| Compound | Space group | System | Method | Remark | Result |
|---|---|---|---|---|---|
| TiPt3Se8 | P-3m1 | - | HSE06+D3(BJ) | doubtful: the average over energy may be far from the value at the Fermi level itself, and can even change the other way | near-Fermi-level density of states (DOS, window half-width ≈ 0.4 eV) 0.132 states/eV per atom |
| Sn3Ge2Si7 | Cm | substitutional C impurity at the Ge site (next to 4 Si), 1-in-6 replacement | HISS | doubtful: the average over energy may be far from the value at the Fermi level itself, and can even change the other way | near-Fermi-level density of states (DOS, window half-width ≈ 0.4 eV) 0.042 states/eV per atom |
| Ca2PdZn7 | C222 | Sr substituting for Ca, 1 in 6 | DFT-HSE06 | doubtful | near-Fermi-level density of states (DOS, window half-width ≈ 0.4 eV) 0.335 states/eV per atom |
| Mg3ZrPd4 | P4/mmm | neutral Pd-on-Mg antisite (8-fold site), 32-atom cell | revTPSS | - | near-Fermi-level density of states (DOS, window half-width ≈ 0.4 eV) 0.529 states/eV per atom |
| sudovikovite (platinum(IV) selenide) | - | - | rev-vdW-DF2 | - | near-Fermi-level density of states (DOS, window half-width ≈ 0.4 eV) 0.291 states/eV per atom |
| Hf5Zr2C3N4 | Cm | Sn substituting for Zr (next to 3 C and 3 N), 1 in 6 | DFT-HSE06 | - | near-Fermi-level density of states (DOS, window half-width ≈ 0.4 eV) 0.207 states/eV per atom |
| LaAuAs | P63/mmc | - | TM | - | near-Fermi-level density of states (DOS, window half-width ≈ 0.4 eV) 0.652 states/eV per atom |
| TiFe4Au | F-43m | substitutional W impurity at the Ti site, 1-in-4 replacement | DFT-r2SCAN | doubtful | near-Fermi-level density of states (DOS, window half-width ≈ 0.4 eV) 0.709 states/eV per atom; spin polarization P close to the Fermi level -41.15 %; net spin magnetic moment per cell 35.43 μB; highest spin magnetic moment among all atomic sites 2.668 μB |
| NbMo3Fe8 | P3m1 | substitutional Ni impurity at the Fe site (site 4 of 4), 1-in-24 replacement | HISS | - | near-Fermi-level density of states (DOS, window half-width ≈ 0.4 eV) 0.370 states/eV per atom; spin polarization P close to the Fermi level 17.86 %; net spin magnetic moment per cell 66.89 μB; highest spin magnetic moment among all atomic sites 3.090 μB |
| AgCu2SbTe4 | I-42m | I substituting for Te, 1 in 20 | DFT-HSE06 | - | near-Fermi-level density of states (DOS, window half-width ≈ 0.4 eV) 0.183 states/eV per atom |
| Y4BiTe3 | Cmmm | - | DFT (LDA) | - | near-Fermi-level density of states (DOS, window half-width ≈ 0.4 eV) 0.474 states/eV per atom |
| Fe2Co2PtNi3 | Pmm2 | neutral Ni-on-Co antisite (next to 2 Co, 4 Fe, 4 Ni and 2 Pt), 32-atom cell | DFT-r2SCAN | - | near-Fermi-level density of states (DOS, window half-width ≈ 0.4 eV) 0.608 states/eV per atom; spin polarization P close to the Fermi level -56.91 %; net spin magnetic moment per cell 48.45 μB; highest spin magnetic moment among all atomic sites 3.268 μB |
| Mn5Si3-type Zr5Si3 | P63/mcm | substitutional Bi impurity at the Zr site (8-fold site), Bi doping level: 3.33% | DFT-r2SCAN | - | near-Fermi-level density of states (DOS, window half-width ≈ 0.4 eV) 0.525 states/eV per atom |
| HfCoIn5 | P4/mmm | neutral Hf-on-Co antisite, 28-atom cell | DFT-PBEsol | - | near-Fermi-level density of states (DOS, window half-width ≈ 0.4 eV) 0.554 states/eV per atom |
| Ba11CaSi24 | R-3m | - | DFT-PBEsol | - | near-Fermi-level density of states (DOS, window half-width ≈ 0.4 eV) 0.534 states/eV per atom |
| Mo2V2S7Se | P1 | substitutional Sb impurity at the S site (site 1 of 7), 1-in-14 replacement | HSE06+D3(BJ) | - | near-Fermi-level density of states (DOS, window half-width ≈ 0.4 eV) 0.289 states/eV per atom |